Calculated properties

divanadium nitride [P-31m, No. 162], manganese dopant on a vanadium site (Mn_V)
functional: PBEsol on r2SCAN geometries
remark: not checked against measurements
Mn impurity formation energy, referenced to bulk Mn and bulk V: 1.26 eV

Co atom dissolved interstitially in amorphous La2Hf2O7, q = 0, ensemble mean over amorphous models, lowest-energy site in each
functional: PBEsol on r2SCAN geometries
remark: not checked against measurements; a learned potential made the glass; the glass settled further in some cells
insertion energy relative to bulk Co: 2.23 eV
solution energy with a gas-phase Co atom as reference: -3.59 eV

ZrSi2 [Cmcm], C trapped at a vacancy of Si, the lowest of the inequivalent Si sites, C next to 2 Si, including the vacancy's formation, C taken from CH4 with release of H2, removed Si referred to the pure element
functional: r2SCAN+rVV10 on rescaled r2SCAN geometries
remark: not checked against measurements
E_sol (no ZPE): 3.23 eV
zero-point-corrected dissolution energy (zero-point term from r²SCAN): 2.62 eV

Zn atom dissolved interstitially in amorphous W2C, optimized from starting points in the largest free-volume pockets, avg. over sites
functional: PBEsol on r2SCAN geometries
remark: not checked against measurements; a learned potential made the glass; the glass settled further at some sites
insertion energy relative to bulk Zn: 1.00 eV

Ta2AlC [P63/mmc, No. 194], magnesium dopant on an aluminum site (Mg_Al)
functional: DFT (r2SCAN)
remark: not checked against measurements
Mg impurity formation energy, referenced to bulk Mg and bulk Al: 0.91 eV

TiSi2 [Cmcm], P trapped at a vacancy of Si, the lowest of the inequivalent Si sites, P next to 2 Si and 6 Ti, including the vacancy's formation, P taken from P2 gas, removed Si referred to the pure element
functional: RPBE on rescaled r2SCAN geometries
remark: not checked against measurements
E_sol (no ZPE): -0.66 eV
zero-point-corrected dissolution energy (zero-point term from r²SCAN): -0.62 eV

copper [Fm-3m, No. 225], substitutional antimony (Sb_Cu)
functional: optB86b-vdW on r2SCAN geometries
remark: not checked against measurements
heat of solution of Sb from bulk antimony: 0.79 eV

Mg atom dissolved interstitially in amorphous Si4O5N2, q = +2 e, Fermi level in mid-gap, arithmetic mean over the global-minimum sites of the cells
functional: PBEsol on r2SCAN geometries
remark: not checked against measurements; a learned potential made the glass
insertion energy relative to bulk Mg: 0.36 eV
solution energy with a gas-phase Mg atom as reference: -1.36 eV

Ta atom dissolved interstitially in amorphous SiO2, q = 0, ensemble mean over amorphous models, lowest-energy site in each
functional: DFT (r2SCAN)
remark: not checked against measurements; a learned potential made the glass
insertion energy relative to bulk Ta: 3.53 eV
solution energy with a gas-phase Ta atom as reference: -4.39 eV

Mo3Al [Pm-3n, No. 223], zirconium dopant on a molybdenum site (Zr_Mo), element-rich limits at μi = μi(pure element) or where a vacancy formation energy reaches zero, other compounds neglected
functional: DFT (r2SCAN)
remark: not checked against measurements
Zr impurity formation energy in the Mo-rich limit, referenced to bulk Zr: 0.26 eV
Zr impurity formation energy in the Al-rich limit, referenced to bulk Zr: -0.08 eV

niobium disilicide [P6222, No. 180], vanadium dopant on a silicon site
functional: RPBE on r2SCAN geometries
remark: not checked against measurements
V impurity formation energy, referenced to bulk V and bulk Si: 1.47 eV

Ir interstitial in amorphous SiBCN with an H content of 8%, q = +1 e, Fermi level in mid-gap, arithmetic mean over the global-minimum sites of the cells
functional: r2SCAN+rVV10 on r2SCAN geometries
remark: not checked against measurements; the glass is a bond-switching model; the guest binds to a flaw of the glass in some cells; an electronic state is unsure; the glass settled further in some cells
insertion energy relative to bulk Ir: 0.43 eV
solution energy with a gas-phase Ir atom as reference: -7.15 eV

Ge atom dissolved interstitially in amorphous Ta40W35Si25, optimized from starting points in the largest free-volume pockets, avg. over sites
functional: PBEsol on r2SCAN geometries
remark: not checked against measurements; a learned potential made the glass; an estimate, as the glass settled further at some sites; the glass settled further at some sites
insertion energy relative to bulk Ge: 0.54 eV

dinickel silicide [Pnma, No. 62], iron dopant on a nickel site (Fe_Ni), energetically preferred site among the inequivalent ones
functional: optB86b-vdW on r2SCAN geometries
remark: not checked against measurements
Fe impurity formation energy, referenced to bulk Fe and bulk Ni: 0.42 eV

hafnium carbide [Fm-3m, No. 225], tantalum dopant on a hafnium site (Ta_Hf), element-rich limits at μi = μi(pure element) or where a vacancy formation energy reaches zero, other compounds neglected
functional: PBEsol on r2SCAN geometries
remark: not checked against measurements
Ta impurity formation energy in the Hf-rich limit, referenced to bulk Ta: -0.53 eV
Ta impurity formation energy in the C-rich limit, referenced to bulk Ta: -1.75 eV

interstitial Ti atom in amorphous hydrogenated silicon nitride, a-SiN:H, containing 20 at.% H, q = 0, ensemble mean over amorphous models, lowest-energy site in each
functional: DFT (r2SCAN)
remark: not checked against measurements; the glass is a bond-switching model
insertion energy relative to bulk Ti: -0.54 eV
solution energy with a gas-phase Ti atom as reference: -5.19 eV